Simulation summary

When TiMoC (P3m1) is calculated with PET-OMAD-S (machine-learned potential), the elastic constant C44 is 43.79 GPa.
We ran SevenNet-0 (machine-learned potential) on In2TeSe (P4/mmm) and found that its elastic constant C44 is 7.48 GPa, its Poisson's ratio (Hill average) is 0.371, its longitudinal speed of sound in a polycrystal is 3.067 km/s, its transverse speed of sound in a polycrystal is 1.387 km/s and its elastic Debye temperature is 151.9 K.
We ran DFT-PBE on SnSi2Ge3 (P3m1) and found that its elastic constant C44 is 38.73 GPa, its Poisson's ratio (Hill average) is 0.223, its Vickers hardness (empirical estimate) is 6.328 GPa, its longitudinal speed of sound in a polycrystal is 5.150 km/s, its transverse speed of sound in a polycrystal is 3.076 km/s and its elastic Debye temperature is 348.8 K.
When MgZnO2 (P3m1) is calculated with DFT-r2SCAN, the elastic constant C44 is 47.20 GPa, the Poisson's ratio (Hill average) is 0.348, the longitudinal speed of sound in a polycrystal is 6.811 km/s, the transverse speed of sound in a polycrystal is 3.292 km/s and the elastic Debye temperature is 483.7 K.
When In4Ga2P3As3 (P3m1) is calculated with PET-MAD-S 1.6+D3(BJ) (machine-learned potential), the elastic constant C44 is 28.07 GPa, the Poisson's ratio (Hill average) is 0.290 and the Vickers hardness (empirical estimate) is 4.776 GPa.
When RhCuAl4 (I422) is calculated with PET-OMAD-S (machine-learned potential), the elastic constant C44 is 23.58 GPa.
We ran MACE-MPA-0 (machine-learned potential) on TaNbFe4Al2 (R-3m) and found that its elastic constant C44 is 118.2 GPa, its Poisson's ratio (Hill average) is 0.279, its longitudinal speed of sound in a polycrystal is 6.817 km/s, its transverse speed of sound in a polycrystal is 3.772 km/s and its elastic Debye temperature is 532.5 K.
When InAl3O6 (R3) is calculated with DFT-r2SCAN, the elastic constant C44 is 110.5 GPa, the Poisson's ratio (Hill average) is 0.268, the longitudinal speed of sound in a polycrystal is 8.715 km/s, the transverse speed of sound in a polycrystal is 4.909 km/s and the elastic Debye temperature is 769.8 K.